Task: estimate the HSEsol result for ThZn4 (I4/mmm, tetragonal).
Answer: calculated band gap Eg 0.00 eV

Task: estimate the HSE06 result for the neutral point defect Ir(i) in La7Ir3 (P63mc, hexagonal) (calculated in a cell of 40 atoms).
Answer: DOS near EF (about ±0.4 eV) 0.832 states/eV per atom